Simulation summary

GaAlAsSb (space group P3m1), (11-20) surface, 4.2 Å film / DFT (PBEsol) / E_surf 0.5 J m-2
Ba2SnTiO6 (space group Fm-3m) / r2SCAN meta-GGA / unit cell dimension a 8.132 Å
Ge2BiSbS5 (space group Cm) / mBJ / electron effective mass m* 0.30 m_0
TiMoCN (space group P3m1), vanadium dopant on a Mo site, 1 of 9 replaced / PET-OMat-S (machine-learned potential) / energy of substitution -0.7 eV
Cd₂HgSeTe₂(0 1 0) surface (space group Imm2), 9.2 Å slab / DFT (PBE) / ⟨dNN⟩ 2.735 Å / geometric slab thickness excluding atomic radii 7.400 Å / minimum nearest-neighbour distance 2.640 Å
TaIrO4 (space group Pmn21) / DFT (PBE) / average DOS within approximately ±0.4 eV of the Fermi level 0.352 states/eV per atom
CaF2-type NiSi₂(1 1 1) surface, 15.6 Å slab / PW91 / work function 4.6 eV; vs observed: NiSi2 (Fm-3m): work function 5.03 eV
AlCu (space group R3̄m), Ga dopant on an Al site, 1 of 16 replaced / DFT (PBE) / average DOS within approximately ±0.4 eV of the Fermi level 0.310 states/eV per atom
Al₂Ga₄Se₃S₃, sheet / r2SCAN meta-GGA (remark: doubtful) / ionization potential 6.3 eV
PtCoO₂ delafossite / DFT-LDA / average band velocity magnitude at EF 5.420 10⁵ m/s
BaPtP (space group P2₁3), neutral C interstitial, 24-atom cell, chemical potentials of the pure elements / PET-OMat-S (machine-learned potential) / defect formation energy 2.3 eV
LuScAl₂O₆ (space group P3̄m1) / DFT (PBE) / V/N 11 Å³/atom
Cu₃TeS₃Cl (space group R3m) / rSCAN (remark: doubtful: it includes the strain energy of another functional's geometry) / enthalpy of formation -0.3 eV atom⁻¹
Sc₃In₂GaN₆(0 1 0) surface (space group C2/m), 14.4 Å slab / DFT (PBEsol) / ionization potential 4.1 eV
BiSbTe₃ (space group P2₁/m), sheet, 1-layer-thick film / PBE+D3(BJ) / ⟨dNN⟩ 3.025 Å / thickness d from the bottommost to the topmost atom 7.507 Å / unit cell dimension a 4.291 Å / lattice constant b 7.444 Å
C49 TiSi₂, Ga dopant on a Si site (12-fold site), 25% Ga doping / DFT (PBEsol) / unit cell dimension a 3.549 Å / lattice constant b 13.42 Å / c lattice constant 3.615 Å / mean dopant-site bond length (CN = 12) 2.767 Å / relative change in volume per atom 3.104 %
wurtzite GaAs (space group P63mc) / HSE06@PBE / calculated VBM–CBM gap 1.1 eV; vs observed: GaAs (phase not stated): band gap 1.4 eV (n+ layer, rounded value)
NbMoN₂(112̄0) surface (space group P6̄m2), 5.9 Å slab / AM05 / work function 3.7 eV
NiTiTa2O8 (space group Imm2), W substituting for Ta (site 2 of 2), 1 in 6 / vdW-DF-C09 (remark: doubtful: it includes the strain energy of another functional's geometry) / energy of substitution 2.7 eV
hcp Cd (space group P63/mmc), (0001) surface, 10.6 Å film / DFT-LDA (remark: doubtful: the k-mesh, or the interpolation on it, may be too coarse) / average DOS within approximately ±0.2 eV of the Fermi level 0.220 states/eV per atom
Ge2SiC (space group P3m1), Mn substituting for Si (next to 4 C), 1 in 8 / DFT (PBEsol) / energy of substitution 0.6 eV
Sc₂CuGeN₄(112̄0) surface (space group P6̄m2), 8.5 Å slab / PET-OMAD-S (machine-learned potential) / E_surf 0.9 J m-2
HgZnSe2 (space group R3m) / Stillinger-Weber (force field) / V/N 25 Å³/atom
InAs, (110) film, ≈9 Å thick, As → N substitution at the outermost As sites / PBE0@PBE / ionization potential 5.6 eV